Computed values

Al4NPAs2 [P-42m] (+1% biaxial strain in the (001) plane) was studied in GFN1-xTB (tight binding), where its energy relative to the unstrained structure equals 1.128 meV/atom and its average in-plane normal stress (+ tensile, − compressive) equals 0.934 GPa. Within DFT (r2SCAN), Cu3 Ni3 Sn2 [No. 69] (biaxially strained by +1.5% in the (100) plane) (remark: doubtful) is found to have an energy relative to the unstrained structure of 2.657 meV/atom. Ge1 Mg1 O8 P2 [No. 12] (-1% axial strain in the [001] direction) was studied in SevenNet-0+D3(BJ) (machine-learned potential), where its energy relative to the unstrained structure equals 0.376 meV/atom and its tension-positive uniaxial stress equals -1.153 GPa. Ca1 O3 [No. 41] (+1.5% equibiaxial strain in (001), other strain components zero) was studied in DFT (r2SCAN), where its energy relative to the unstrained structure equals 3.158 meV/atom and its average in-plane normal stress (+ tensile, − compressive) equals 2.706 GPa.